DFT results

Q: What does HISS give for a substitutional Ca impurity at the Mg site in MgSc₃Ni₂ (space group #123) (11.1% Ca)?
A: The near-Fermi-level density of states (DOS, window half-width ≈ 0.4 eV) is 0.461 states/eV per atom.